First-principles data

antimony cluster (n = 3) on a monolayer MoS₂ support, lowest-energy flat-lying configuration | r2SCAN+rVV10 | shortest Sb-Sb distance within the cluster: 2.71 Å | shortest distance to a surface S atom: 3.40 Å | net Bader charge on the cluster: 0.20 e | net Hirshfeld spin moment on the cluster: 0.7 μB | adhesion energy against the free cluster frozen in this shape (positive if bound): 0.65 eV
a 3-atom Sb cluster on Si(111), with one H on each top Si atom, lowest heaped or upright form | r2SCAN+rVV10 | shortest Sb-Sb distance within the cluster: 2.70 Å | shortest distance to a surface H atom: 2.95 Å | net Bader charge on the cluster: 0.05 e | net Hirshfeld spin moment on the cluster: 0.9 μB | adhesion energy against the free cluster frozen in this shape (positive if bound): 0.35 eV
Sb_2/α-cristobalite SiO₂(101) with 4.9 single Si–OH groups per nm², most stable three-dimensional or standing geometry | r2SCAN+rVV10 | shortest Sb-Sb distance within the cluster: 2.48 Å | shortest distance to a surface H atom: 3.00 Å | net Bader charge on the cluster: 0.08 e | net Hirshfeld spin moment on the cluster: 0.0 μB | adhesion energy against the free cluster frozen in this shape (positive if bound): 0.31 eV
Sb2/W(110), lowest-energy flat-lying configuration | r2SCAN+rVV10 | shortest Sb-Sb distance within the cluster: 3.12 Å | shortest distance to a surface W atom: 2.70 Å | net Bader charge on the cluster: -0.52 e | net Hirshfeld spin moment on the cluster: 0.0 μB | adhesion energy against the free cluster frozen in this shape (positive if bound): 7.97 eV